Computed values

crystal; symmetry; functional; remark; average electron effective mass [m_0]
Ca6SeTe2S3; C2; DFT (r2SCAN); doubtful; 0.41
Ca2AsP3N8; P1; r2SCAN+D4; -; 0.95
CaSb2TiO6; R3; rev-vdW-DF2+U; -; 1.09
Sc3GaSe4Te2; C2; hybrid DFT (HSE06); -; 0.25
Cu4ZrTe4; I-42m; DFT (r2SCAN); -; 0.62
GaAsO4; I4_1/amd; vdW-DF-cx; -; 0.17
CaBi2ZrO6; R-3; HISS; -; 0.55
K2InBr5; C2; DFT-PBEsol; -; 0.51
RbAlO2; I-42d; N12; -; 0.40
ordered Cs0.25Rb0.25Li0.5Cl; Amm2; MS1; -; 0.48
Ba2SrS3; P-3m1; GLLB-SC; -; 0.47
Be4ZnS5; R3m; DFT (r2SCAN); -; 0.38